Simulation summary

HSE06 predicts that the (101) surface of Mg2Y3Sc [P4/mmm] (7.0 Å film) has a density of states N(E) averaged over approximately EF ± 0.2 eV of 1.016 states/eV per atom.
HSE06 gives a (100) film of Ta4W (about 7 Å thick ({210} on the underlying cubic axes), with Mo for the outermost Ta) a density of states N(E) averaged over approximately EF ± 0.2 eV of 0.640 states/eV per atom.
HSE06 predicts that the (010) surface of Y6Zn5Al [Cmmm] (15.0 Å film) has a density of states N(E) averaged over approximately EF ± 0.2 eV of 0.623 states/eV per atom.
HISS gives the (010) face of WSi2C3 [Imm2] (d_slab = 19.1 Å) a density of states N(E) averaged over approximately EF ± 0.2 eV of 0.181 states/eV per atom.
r²SCAN predicts that BaRhZn2 [R3m] has a density of states N(E) averaged over approximately EF ± 0.2 eV of 0.476 states/eV per atom, an average vF of 4.317 10⁵ m/s, a GH of 18.37 GPa, a Hill-averaged Young's modulus of 49.75 GPa, an elastic tensor component C11 of 108.0 GPa and an elastic tensor component C12 of 63.11 GPa.
r²SCAN gives MgPtCuIn [F-43m] a density of states N(E) averaged over approximately EF ± 0.2 eV of 0.279 states/eV per atom and an average vF of 11.87 10⁵ m/s.
r²SCAN predicts that the (001) face of Rh2Pd13 [P-1] (d_slab = 7.6 Å) has a density of states N(E) averaged over approximately EF ± 0.2 eV of 1.171 states/eV per atom and a spin polarization near EF of -52.68 %.
MS0 predicts that the (100) face of Co2Cu5 [Immm] (d_slab = 3.7 Å) has a density of states N(E) averaged over approximately EF ± 0.2 eV of 0.464 states/eV per atom and a maximum site-projected spin moment of 1.997 Bohr magnetons.
HLE17 predicts that the (001) face of Hf2Sb [I4/mmm] (d_slab = 18.9 Å) has a density of states N(E) averaged over approximately EF ± 0.2 eV of 1.162 states/eV per atom.
PBEsol predicts that the (100) face of Ni8Sb [I4/mmm] (d_slab = 11.3 Å) has a density of states N(E) averaged over approximately EF ± 0.2 eV of 1.564 states/eV per atom, a spin polarization near EF of -57.26 % and a maximum site-projected spin moment of 0.587 Bohr magnetons.
BEEF-vdW predicts that the (11-20) face of NiAgAl3 [R3m] (d_slab = 8.5 Å) has a density of states N(E) averaged over approximately EF ± 0.2 eV of 0.496 states/eV per atom.
WC gives the (010) surface of Hf2O [Pnnm] (8.5 Å film) a density of states N(E) averaged over approximately EF ± 0.2 eV of 0.972 states/eV per atom.
WC gives the (110) face of NbW3 [Fm-3m] (d_slab = 9.0 Å) a density of states N(E) averaged over approximately EF ± 0.2 eV of 0.705 states/eV per atom.
r²SCAN+SOC gives the (11-20) face of Ta3NbC2N2 [P-6m2] (d_slab = 6.0 Å) a density of states N(E) averaged over approximately EF ± 0.2 eV of 0.560 states/eV per atom.
HSE06 gives the (110) face of Hf2Zr3C2N3 [I4/mmm] (d_slab = 9.2 Å) a density of states N(E) averaged over approximately EF ± 0.2 eV of 0.162 states/eV per atom.
vdW-DF3-opt2 gives the (110) face of MgYScAl [F-43m] (d_slab = 7.5 Å) a density of states N(E) averaged over approximately EF ± 0.2 eV of 0.897 states/eV per atom.
PBEsol gives a (100) slab of ZrMnPt2 (thickness of about 8 Å, with substitution of the outermost Mn by Ti) (remark: doubtful) a density of states N(E) averaged over approximately EF ± 0.2 eV of 0.791 states/eV per atom, a spin polarization near EF of -28.31 % and a maximum site-projected spin moment of 3.178 Bohr magnetons.
mBEEF predicts that the (010) face of InSbTe4 [C2/m] (d_slab = 8.6 Å) has a density of states N(E) averaged over approximately EF ± 0.2 eV of 0.389 states/eV per atom.
r²SCAN gives the (101) face of Ba5Ag [P4/mmm] (d_slab = 8.1 Å) a density of states N(E) averaged over approximately EF ± 0.2 eV of 1.890 states/eV per atom.
r²SCAN predicts that W2PtPd3 [Pmm2] has a density of states N(E) averaged over approximately EF ± 0.2 eV of 0.539 states/eV per atom.
optB86b-vdW gives the (10-11) face of Ta2Mo5 [R-3m] (d_slab = 11.4 Å) a density of states N(E) averaged over approximately EF ± 0.2 eV of 0.781 states/eV per atom.
r²SCAN+rVV10 predicts that TaRh2 [Cmmm] has a density of states N(E) averaged over approximately EF ± 0.2 eV of 0.452 states/eV per atom.
r²SCAN+SOC predicts that the (100) face of Y2ZrP3 [I4/mmm] (d_slab = 7.7 Å) has a density of states N(E) averaged over approximately EF ± 0.2 eV of 0.305 states/eV per atom.
vdW-DF2 predicts that the (0001) face of Ca2Mg4Zn [R-3m] (d_slab = 22.2 Å) has a density of states N(E) averaged over approximately EF ± 0.2 eV of 0.628 states/eV per atom.